Calculated properties

r2SCAN + one-dimensional multiphonon theory with HSE06 coupling predicts that the point defect Ca_Si in 4H-silicon carbide (quasi-cubic Si site, spin moment 1 μB in charge state -1 and 0 μB in charge state -2) (remark: other routes probably dominate; such values missed their lab check badly, and real capture can be far faster) has a direct NMP electron capture cross section, 300 K, charge state -1 of 2.5e-21 cm². r2SCAN + one-dimensional multiphonon theory with HSE06 coupling predicts that the point defect N_i in beta-gallium(III) oxide (spin state with total moment 1 μB for defect charge +2 and 2 μB for defect charge +1, metastable form of the defect at charge +2) (remark: from an extrapolated curve; other routes probably dominate; depends on where the coupling is taken; such values missed their lab check badly, and real capture can be far faster) has a direct NMP electron capture cross section, 300 K, charge state +2 of 2.2e-16 cm². DD-r2SCAN + one-dimensional multiphonon theory with HSE06 coupling predicts that Os on Hf's site in monoclinic HfO2 (P21/c) (net spin 1 μB at charge +3 and 2 μB at charge +2) (remark: the host also self-traps holes; the repulsion is overstated; such values missed their lab check badly, and real capture can be far faster) has a direct NMP hole capture cross section, 300 K, charge state +2 of 5.1e-23 cm². r2SCAN + one-dimensional multiphonon theory with HSE06 coupling gives the point defect P_O in quartz (silica) (P3221, #154) (spin state with total moment 1 μB for defect charge +2 and 2 μB for defect charge +1, metastable form of the defect at charge +1) (remark: it has rearranged away from the named sites; a lower electronic state was found; the carrier changes its orbital on the way; one vibration describes it poorly; from an extrapolated curve; other routes probably dominate; such values missed their lab check badly, and real capture can be far faster) a direct NMP electron capture cross section, 300 K, charge state +2 of 2.1e-19 cm². HISS + one-dimensional multiphonon theory with HSE06 coupling gives Si on N's site in wurtzite GaN (P63mc) (net spin 1 μB at charge 0 and 0 μB at charge -1) (remark: other routes probably dominate; such values missed their lab check badly, and real capture can be far faster) a direct NMP electron capture cross section, 300 K, charge state 0 of 1.1e-24 cm². HISS + one-dimensional multiphonon theory with HSE06 coupling gives the point defect V_Si in hafnium silicate (I41/amd, #141) (spin state with total moment 1 μB for defect charge -1 and 2 μB for defect charge -2, metastable form of the defect at charge -2) (remark: one charge is never the lowest (negative U); a lower electronic state was found; the repulsion is overstated; such values missed their lab check badly, and real capture can be far faster) a direct NMP electron capture cross section, 300 K, charge state -1 of 3.8e-19 cm². DD-r2SCAN + one-dimensional multiphonon theory with HSE06 coupling predicts that Re on Si's site in beta-Si3N4 (P63/m) (net spin 1 μB at charge +2 and 2 μB at charge +1) (remark: other routes probably dominate; such values missed their lab check badly, and real capture can be far faster) has a direct NMP hole capture cross section, 300 K, charge state +1 of 2.2e-21 cm². HSE06 + one-dimensional multiphonon theory predicts that Mg on Si's site in diamond cubic Si (Fd-3m) (net spin 1 μB at charge -1 and 0 μB at charge -2) (remark: from an extrapolated curve; other routes probably dominate; such values missed their lab check badly, and real capture can be far faster) has a direct NMP hole capture cross section, 300 K, charge state -2 of 9.4e-21 cm², a direct NMP hole capture cross section, 150 K, charge state -2 of 3.9e-22 cm², a direct NMP hole capture cross section, 450 K, charge state -2 of 1.3e-19 cm², a hole capture coefficient Cp at 300 K by direct multiphonon capture, initial charge state -2 of 1.5e-13 cm³/s and a local Arrhenius activation energy of the cross-section for capturing a hole at charge -2, near 300 K of 0.16 eV.